[B3PW91] Be3MgS3Se in Pmm2, no. 25, at the lattice parameters of CdBe3S3Se: theoretical direct gap E_g,dir = 4.325 eV
[r2SCANh] AuSb3O6 in P2/m, at 10 GPa: theoretical direct gap E_g,dir = 1.516 eV